* Ag5Te2Se (#15), (010) surface, 13.4 Å thick film: HSE03 (remark: doubtful: it includes the strain energy of another functional's geometry) surface energy 0.20 J/m²
* ordered Mg0.5Cd0.5O (#59), (010) surface, 9.0 Å thick film: HSE06 surface energy 0.67 J/m²
* AgHg2AlS4 (#121), (100) surface, 5.8 Å thick film: LDA (remark: doubtful: it includes the strain energy of another functional's geometry) surface energy 0.59 J/m²
* In4Sn (#12), Pb atom occupying a Sn lattice site, 1 out of 6: PBEsol mean dopant–neighbour distance over the 8 closest atoms 3.137 angstrom, ΔV/V (per-atom volumes) 0.674 %
* MgYPt4Al2 (#166), (11-20) surface, 8.6 Å thick film: PET-OMat-S (machine-learned potential) surface energy 1.27 J/m²
* TaNb3N4O4 (#8): r2SCAN calculated energy band gap 2.11 eV
* Co3PtNi2, slab cut parallel to the (001) plane, ca. 10 Å thick, outermost cobalt exchanged for copper: PBEsol DOS near E_F (about ±0.2 eV) 1.131 states/eV per atom, max. atomic spin moment m_s 1.788 μ_B
* FeCo6Ni2, slab cut parallel to the (001) plane, ~10 Å thick, indexed on the ordered crystal's axes, outermost Co replaced by Mn: PBEsol calculated energy band gap 0.00 eV
* Pb5ZnS5Te (#1), neutral S-site vacancy (site 1 of 5), calculated in a cell of 24 atoms: r2SCAN+rVV10 calculated widest gap in the density of states around E_F 0.593 eV, calculated energy separation between the highest filled and lowest empty states 0.593 eV
* Sc3Pd2 (#123), (110) surface, 9.2 Å thick film: HSE06 vacuum work function 3.36 eV
* Mg2Pd3Sn3 (#193): BEEF-vdW (remark: doubtful: it includes the strain energy of another functional's geometry) enthalpy of formation -0.44 eV per atom
* La2Pt8P (#8): r2SCAN+SOC DOS near E_F (about ±0.4 eV) 0.437 states/eV per atom
* ScTiNi2 (P4/mmm): PBEsol single-crystal elastic constant C13 110.6 GPa, single-crystal elastic constant C33 184.9 GPa, single-crystal elastic constant C44 45.17 GPa, Poisson's ratio (Voigt–Reuss–Hill average) 0.356, polycrystalline longitudinal sound velocity 5.656 km s⁻¹, v_t (polycrystal) 2.676 km s⁻¹
* Ca2Cu4PtGe3 (C222), Si substituting for Ge (4-fold site), 1 in 9: PBEsol energy of substitution -0.09 eV
* V2Ti2O7 (P-1), (010) surface, 15.0 Å film: PBEsol net magnetic moment μ 0.36 μB per atom
* Sr7Pd2Ag2 (#44): mBEEF DOS near E_F (about ±0.4 eV) 0.591 states/eV per atom
* L12 TiAl3 (#221), Nb atom occupying an Al lattice site, 1 out of 24: HSE06 energy of substitution -0.34 eV
* Ru5Pt4 (#139), (001) surface, 3.8 Å thick film: PBEsol DOS near E_F (about ±0.2 eV) 1.257 states/eV per atom
* wolframite-type ScTaO4 (P2/c), (110) surface, 3.7 Å film: PBEsol EA 3.27 eV
* FeSi2 (Cmce), Li substituting for Fe (site 1 of 2), 1 in 8: MS-B86bl (remark: doubtful: the cell isn't fully relaxed) energy of substitution 3.35 eV
* Cd4SnS4Se (R3m): PET-OMat-S (machine-learned potential) enthalpy of formation -0.48 eV per atom
* IrNiGe2 (#26), (110) surface, 9.1 Å thick film: optB86b-vdW vacuum work function 4.69 eV
* Rb2Au2SeTe (#38), (010) surface, 14.0 Å thick film: HSE06 mean NN distance 2.817 angstrom, distance between the top and bottom atomic planes of the slab 11.66 angstrom, minimum distance between any two atoms 2.440 angstrom
* BaWO4 (#15), Ge atom occupying an O lattice site, 1 out of 16: vdW-DF-cx (remark: doubtful: it includes the strain energy of another functional's geometry) energy of substitution 7.18 eV